First-principles data

According to PBEsol, TiRuPtAl (space group I-4m2) has a formation energy of -0.90 eV/atom.
At the SevenNet-l3i5 (machine-learned potential) level, LaCoAl₄ (space group Cmcm) shows a formation energy of -0.52 eV/atom.
According to rMS-RPBEl, ordered LaAl₀.₂₅Ga₀.₇₅O₃ (space group P1̄) (remark: doubtful: it includes the strain energy of another functional's geometry) has a formation energy of -2.70 eV/atom.
According to vdW-DF3-opt1, Hf₂Pd₂GaBi (space group P4̄m2) has a formation energy of -0.55 eV/atom.